## Sc2CrC3 (Pbam)
DFT-r2SCAN results
Bader volume averaged over Sc sites: 9.5 Å3
Bader volume averaged over Cr sites: 9.3 Å3
Bader volume averaged over C sites: 12.8 Å3